Simulation summary

1. Ga2AlB3As6 (Cm), neutral B vacancy (site 3 of 3), 48-atom cell, from the pure elements: r²SCAN+D3(BJ) (remark: doubtful: it includes the strain energy of another functional's geometry) E_f 1.9 eV
2. Al₃As₂Sb (Pmn2₁), (100) facet, 12.4 Å film: r²SCAN+rVV10 (remark: doubtful: it includes the strain energy of another functional's geometry) E_surf 0.8 J/m²
3. zirconium nitride Zr₃N (R3̄c), (112̄0) facet, 14.0 Å film: r2SCAN meta-GGA E_vac − EF 3.1 eV
4. CdSiPAs (Cc), (010) facet, 4.1 Å film: PET-OMat-S (machine-learned potential) E_surf 0.5 J/m²
5. Ni₂Nb₂GeSi (Pmc2₁), (010) facet, 21.3 Å film: DFT (PBEsol) D(E) averaged from about 0.2 eV below to about 0.2 eV above EF 0.729 states/eV per atom
6. SrPb2O2Cl2 (C2/m), neutral Pb-on-Sr antisite, 28-atom cell, from the pure elements: r2SCAN meta-GGA (remark: doubtful: it includes the strain energy of another functional's geometry) E_f 4.2 eV
7. WNbS₃Se, neutral S on the Se site (SSe) in a sheet, 36-atom cell, from the pure elements: HSE06 hybrid DFT (remark: doubtful: it includes the strain energy of another functional's geometry) E_f -0.3 eV
8. Ag₉In₂Ga intermetallic (P4/mmm), neutral In self-interstitial (Inᵢ), 24-atom cell: r²SCAN+SOC (remark: doubtful) D(E) averaged from about 0.4 eV below to about 0.4 eV above EF 0.259 states/eV per atom
9. hafnium gold nitride HfAuN (R3̄m), (101̄1) facet, 12.1 Å film: HSE06 hybrid DFT (remark: doubtful: the cells may differ in a second way, such as a distortion that only some of them made, so their differences needn't come from the stated change) computed minimum vertical band gap 0.663 eV
10. Pt₄Pd₄Zn intermetallic (I4/mmm), (110) facet, 17.4 Å film: PET-OMAD-S (machine-learned potential) E_surf 1.8 J/m²
11. Co₂InSn₂Pb intermetallic (Cmmm): DFT (PBEsol) D(E) averaged from about 0.4 eV below to about 0.4 eV above EF 0.752 states/eV per atom, maximum zone-centre phonon frequency ω_max of the modelled cell 213.2 cm⁻¹, mixing energy relative to CoInSn and CoSnPb in the P4/mbm structure 4.069 meV per atom
12. WFePd₆ intermetallic (P4/mmm), neutral Pd on the Fe site (PdFe), 32-atom cell, from the pure elements: DFT (PBEsol) E_f -0.6 eV
13. cadmium arsenide CdAs₂ (P4₁2₁2), (001) facet, 5.1 Å film: HISS computed E_gap 2.0 eV; vs measured: bulk CdAs2 (tetragonal, I4122): band gap 1.0 eV
14. Zr4PtAg (P4/mmm): DFT (PBEsol) D(E) averaged from about 0.4 eV below to about 0.4 eV above EF 0.645 states/eV per atom
15. MgCdZn5O7 (R3m), neutral O vacancy (site 2 of 7), 42-atom cell, from the pure elements: r2SCAN meta-GGA E_f 4.2 eV
16. Al₂In₂PSb₃ (P1), Sn dopant on a Sb site (SnSb) (site 2 of 3), 1 in 12: AM05 (remark: doubtful: it includes the strain energy of another functional's geometry) substitution energy E_sub 1.0 eV
17. Pd₂Au₇ intermetallic (P3̄1m): r2SCAN meta-GGA lattice parameter along the a axis 5.007 Å, unit cell dimension c 7.005 Å
18. SrSbO2Cl (P21/m), (110) surface, 10.5 Å film: HISS computed E_gap 4.7 eV
19. nickel tungsten oxide NiWO₄ (P2₁/c): DFT (PBEsol) formation energy -1.6 eV per atom; vs measured: NiWO4 (P2/c): formation enthalpy -270.9 kcal/mol, or -1.958 eV/atom (298 K)
20. Zr₆N₂O (Pnnm): HSE06 hybrid DFT D(E) averaged from about 0.4 eV below to about 0.4 eV above EF 0.505 states/eV per atom
21. tantalum silicide TaSi₂ (P3₂12), Ag dopant on a Ta site (AgTa), 1 in 9: PET-OMAD-S (machine-learned potential) substitution energy E_sub 3.8 eV
22. Ga₈TeSe₅S₂ (P1): HSE06+D3(BJ) computed largest eigenvalue gap in the neighborhood of the Fermi level 1.785 eV, computed occupied-unoccupied gap 1.785 eV
23. Ti₄AgZn intermetallic (P4/mmm), (110) facet, 8.3 Å film: HSE06 hybrid DFT (remark: doubtful: it includes the strain energy of another functional's geometry) E_surf 2.2 J/m²
24. ThSi2-type YSi₂ (I4₁/amd), (110) facet, 5.5 Å film: rev-vdW-DF2 D(E) averaged from about 0.2 eV below to about 0.2 eV above EF 0.449 states/eV per atom